Computed values

r2SCAN+rVV10 run on Rh2WO6(100) surface (P4_2/mnm) finished: work function φ = 6.00 eV
HSE06 run on 1T-titanium(IV) sulfide finished: computed band gap = 0.48 eV; vs measured: optical gap = 0.7 eV (C6 (CdI2 type), 298 K, near-stoichiometric, slightly Ti-rich)